{"compound": "Ru(CH2CHCHCH2)(PhEt) adsorbed on Ru(10-15) precovered with 5.9 NH per nm²", "system": "1.69 nm² cell, PhEt: ethylbenzene", "method": "rev-vdW-DF2", "remark": "this method missed its lab check on clean surfaces; the layer rearranges into a higher form than its reference, and a lower one may exist; the search may have missed a lower arrangement of the layer", "energy of adsorption (negative = exothermic) [eV]": -2.88, "change in adsorption energy relative to the clean surface (positive = weaker binding) [eV]": 1.64}